First-principles data

Calculations on Nb2Os in No. 164 (keeping the V2Os lattice) with OFR2 yield a density of states within about 0.2 eV of the Fermi level of 0.506 states/eV per atom and a mean Fermi velocity of 7.705 10⁵ m/s.
Calculations on CaAuAl4Ge2 in No. 166 with AM05 yield a density of states within about 0.2 eV of the Fermi level of 0.168 states/eV per atom.